DFT results

At the optB88-vdW//rev-vdW-DF2 level, the (210) surface of HfSi (space group Pnma, no. 62) (outer planes as cut: Hf2/Hf2/Si2/Si2 at depths of 0.0/0.5/0.7/2.4 Å, axes: 6.9 × 3.8 × 5.2 Å) (remark: not checked against measurements) shows a surface energy σ (at mid-range chemical potentials) of 2.9 J/m2.